ordered SiTe0.0625S1.9375 (C2, No. 5) was studied in B3LYP, where its calculated bandgap equals 3.94 eV. Within G0W0 with spin-orbit coupling, K2Sn2S3 (P21/c, No. 14) is found to have a calculated bandgap of 2.92 eV. Pb7MgTi12O32 (Cm, No. 8) was studied in HSE06+D3, where its calculated bandgap equals 2.82 eV. layered perovskite NaYTiO4 (Pbcm, No. 57) was studied in DFT-HSE06, where its calculated bandgap equals 4.16 eV. Within DFT-HSE06, LaV3O9 (P21/m, No. 11) is found to have a calculated bandgap of 4.34 eV. Within DFT-r2SCAN, CrAg20Au15 (Pmm2, No. 25) is found to have a calculated bandgap of 0.00 eV. Within DFT-r2SCAN, Tl3Mo15Se19 (P21/m, No. 11) is found to have a calculated bandgap of 0.00 eV. Sc4CuS2 (R-3m, No. 166) was studied in DFT-HSE06, where its calculated bandgap equals 0.00 eV. RbCu2TaSe4 (Ama2, No. 40) was studied in DFT-HSE06, where its calculated bandgap equals 2.64 eV. Within B3LYP, Ba7MgTa16O48 (Cm, No. 8) is found to have a calculated bandgap of 6.02 eV. MgTi5N6 (C2/m, No. 12) was studied in DFT-HSE06, where its calculated bandgap equals 0.00 eV. Within r2SCAN+rVV10, CsCuZrSe3 (Cmcm, No. 63) is found to have a calculated bandgap of 0.51 eV. Mg16Hf7NbO32 (C2/m, No. 12) was studied in DFT-HSE06, where its calculated bandgap equals 2.62 eV. Within r2SCAN+rVV10, Cs2MnTe2 (Ibam, No. 72) is found to have a calculated bandgap of 2.49 eV. LaSnH (Cmcm, No. 63) was studied in DFT-HSE06, where its calculated bandgap equals 0.00 eV. Within DFT-r2SCAN, BaAuGa (P63/mmc, No. 194) is found to have a calculated bandgap of 0.00 eV. Within DFT-r2SCAN, Zr3RhS (Cmcm, No. 63) is found to have a calculated bandgap of 0.00 eV. Li2Zn2W2O9 (P-3c1, No. 165) was studied in DFT-HSE06, where its calculated bandgap equals 4.30 eV. Within DFT-r2SCAN, CeMgCu2 (P63/mmc) is found to have a calculated bandgap of 0.00 eV. NaGa4 (I4/mmm, No. 139) was studied in r2SCAN+rVV10, where its calculated bandgap equals 0.00 eV. Within an optimally tuned hybrid with spin-orbit coupling, CuCd3AlTe5 (C2221, No. 20) is found to have a calculated bandgap of 1.95 eV. MgIn (P4/mmm, No. 123) was studied in r2SCAN+rVV10, where its calculated bandgap equals 0.00 eV. Within DFT-HSE06, CaSc2S4 (Pnma, No. 62) is found to have a calculated bandgap of 2.26 eV. gudmundite (FeSbS) was studied in DFT-HSE06, where its calculated bandgap equals 1.35 eV.